Computed values

tetragonal BaF₅Y (space group P4/mmm, tetragonal), V_Ba⁰, 28-atom supercell, referenced to the pure elements by WC (remark: doubtful: it includes the strain energy of another functional's geometry) -> defect formation enthalpy ΔH_f 13.83 eV
rhombohedral AgBaZn₂ (space group R-3m, rhombohedral), Zn_Ag⁰, 32-atom supercell, referenced to the pure elements by r2SCAN meta-GGA -> defect formation enthalpy ΔH_f -0.07 eV
rhombohedral AlO₆Y₃ (space group R-3, rhombohedral), Liᵢ⁰, 40-atom supercell, referenced to the pure elements by GGA-PBEsol -> defect formation enthalpy ΔH_f 1.80 eV
orthorhombic Rh₂SnY₅ (space group Fmmm, orthorhombic), V_Sn⁰, 32-atom supercell, referenced to the pure elements by GGA-PBEsol -> defect formation enthalpy ΔH_f 2.65 eV
monoclinic Ge₃Se₂TeY₆ (space group C2/m, monoclinic), V_Y⁰ (next to 3 Ge, 2 Se and 1 Te), 36-atom supercell, referenced to the pure elements by r2SCAN meta-GGA -> defect formation enthalpy ΔH_f 5.04 eV
tetragonal Pt₉Ti₂Zn (space group P4/mmm, tetragonal), V_Pt⁰ (site 2 of 4), 24-atom supercell, referenced to the pure elements by GGA-PBEsol -> defect formation enthalpy ΔH_f 2.20 eV
triclinic Hf₅N₅Sc (space group P-1, triclinic), V_Hf⁰ (site 3 of 3), 33-atom supercell, referenced to the pure elements by BEEF-vdW (remark: doubtful: it includes the strain energy of another functional's geometry) -> defect formation enthalpy ΔH_f 2.89 eV
tetragonal Cs₅CuO₂Te (space group P4/mmm, tetragonal), V_O⁰, 36-atom supercell, referenced to the pure elements by r2SCAN meta-GGA -> defect formation enthalpy ΔH_f 4.55 eV
orthorhombic AuMgPdPt (space group Pmmm, orthorhombic), V_Au⁰, 32-atom supercell, referenced to the pure elements by MACE-MPA-0 (machine-learned potential) -> defect formation enthalpy ΔH_f 1.68 eV
orthorhombic NbO₈Ti₃ (space group Pmm2, orthorhombic), Nb_Ti⁰ (site 3 of 3), 24-atom supercell, referenced to the pure elements by rev-vdW-DF2 (remark: doubtful: it includes the strain energy of another functional's geometry) -> defect formation enthalpy ΔH_f 2.43 eV
hexagonal N₅Nb₃V₂ (space group P-6m2, hexagonal), v_Nb⁰ (site 1 of 2), 40-atom supercell, referenced to the pure elements by optB88-vdW (remark: doubtful: it includes the strain energy of another functional's geometry) -> defect formation enthalpy ΔH_f 3.59 eV
RbAgSiF6 (space group P312), neutral O interstitial, 27-atom cell, from the pure elements by AM05 (remark: doubtful: it includes the strain energy of another functional's geometry) -> defect formation enthalpy ΔH_f 1.60 eV
rhombohedral Al₂Ga₄InP₇ (space group R3m, rhombohedral), V_P⁰ (site 1 of 7), 42-atom supercell, referenced to the pure elements by GGA-PBEsol (remark: doubtful: it relaxed to a cell whose proportions differ from the given one's by over 8%) -> defect formation enthalpy ΔH_f 3.08 eV
cubic AuGeLaSr (space group F-43m, cubic), Nᵢ⁰, 32-atom supercell, referenced to the pure elements by optPBE-vdW (remark: doubtful: it includes the strain energy of another functional's geometry) -> defect formation enthalpy ΔH_f -0.51 eV
GaB3N2P2 (space group Cm), neutral P vacancy (next to 2 B), 32-atom cell, from the pure elements by DFT-LDA (remark: doubtful: it includes the strain energy of another functional's geometry) -> defect formation enthalpy ΔH_f 1.93 eV
CaZrTi2O7 (space group C2), neutral O vacancy (site 4 of 4), 33-atom cell, from the pure elements by HSE06 hybrid DFT -> defect formation enthalpy ΔH_f 5.99 eV